[r²SCAN] MgAu2O4 (space group C2/c, monoclinic), neutral Mg vacancy (V_Mg), 28-atom supercell: mean outward shift of the defect site's first shell of neighbours = 0.137 Å, largest shift of a host atom = 0.406 Å